First-principles data

The reaction O-Hf(NEt2)3* + NH3 → O-Hf(NH2)(NEt2)2* + HNEt2 (co-reactant's ligand exchange; following O-H* + Hf(NEt2)4 → O-Hf(NEt2)3* + HNEt2; the grafted Hf is bonded to one O and one OH of the surface) on α-cristobalite SiO2(101) with 4.9 single silanols per nm² (1.63 nm² cell) was studied in r2SCAN+rVV10, where its H-N distance at the transition state (a bond that the reaction forms) equals 1.31 Å, its Hf-N distance at the transition state (a bond that the reaction forms) equals 2.29 Å, its N-H distance at the transition state (a bond that the reaction breaks) equals 1.31 Å, its Hf-N distance at the transition state (a bond that the reaction breaks) equals 2.24 Å and its lower bound on the transition state's imaginary frequency equals 1262 cm-1.